DFT results

crystal, system, method, remark, sole stable charge state within the In0.5Ga0.5As band gap [e]
C at the Ga site near the cation-terminated In0.5Ga0.5As(001) interface with Al2O3 on top, "2.9 Å into In0.5Ga0.5As from interface 1 (cation-terminated top (001) face of In0.5Ga0.5As, in contact with Al2O3)", r²SCAN, one site in one model; shallow levels aren't counted; includes a wider rearrangement of the stack, 1